First-principles data

AlBNP (P3m1) was studied in HLE17, where its electronic DOS in a window of about ±0.4 eV centered on the Fermi energy equals 0.134 states/eV per atom.
Within DFT-LDA, CdS3Sn2 (I4/mmm) (I4/mmm-ordered) is found to have an electronic DOS in a window of about ±0.4 eV centered on the Fermi energy of 0.088 states/eV per atom.
GeRh2SiSr (Cm) was studied in HSE06 hybrid DFT, where its electronic DOS in a window of about ±0.4 eV centered on the Fermi energy equals 0.235 states/eV per atom.
Within DFT-LDA, InNiSe8Ti4 (F-43m) is found to have an electronic DOS in a window of about ±0.4 eV centered on the Fermi energy of 0.672 states/eV per atom, an electron spin polarization in an energy window around E_F of 18.99 % and a maximum atom-resolved spin moment of 0.399 Bohr magnetons.
Within BEEF-vdW, AgAlPdZn (P4/nmm) is found to have an electronic DOS in a window of about ±0.4 eV centered on the Fermi energy of 0.264 states/eV per atom.
CoMo11 (Immm) was studied in DFT (PBEsol), where its electronic DOS in a window of about ±0.4 eV centered on the Fermi energy equals 0.835 states/eV per atom, its electron spin polarization in an energy window around E_F equals -5.91 % and its maximum atom-resolved spin moment equals 1.308 Bohr magnetons.
Au9MnTi2 (P4/mmm) was studied in DFT (PBEsol) (remark: doubtful), where its electronic DOS in a window of about ±0.4 eV centered on the Fermi energy equals 1.049 states/eV per atom.
Within HSE06 hybrid DFT, Hf3Nb2Se9Te (P3m1) is found to have an electronic DOS in a window of about ±0.4 eV centered on the Fermi energy of 0.275 states/eV per atom.
Within DFT (PBEsol), MnNi2PdPt2 (P2/m) is found to have an electronic DOS in a window of about ±0.4 eV centered on the Fermi energy of 1.299 states/eV per atom and a maximum atom-resolved spin moment of 3.516 Bohr magnetons.
Ti2PtSiGe (Immm) was studied in DFT (PBEsol) (remark: doubtful: the average over energy may be far from the value at the Fermi level itself, and can even change the other way), where its electronic DOS in a window of about ±0.4 eV centered on the Fermi energy equals 0.642 states/eV per atom.
Al6IrNi4Pt (I4mm) was studied in DFT-LDA, where its electronic DOS in a window of about ±0.4 eV centered on the Fermi energy equals 0.428 states/eV per atom.
CCr2 (Fddd) (-1.5% equibiaxial strain in (001)) was studied in r2SCAN meta-GGA, where its electronic DOS in a window of about ±0.4 eV centered on the Fermi energy equals 0.711 states/eV per atom and its mean in-plane stress σ_∥ (positive = tensile) equals -10.28 GPa.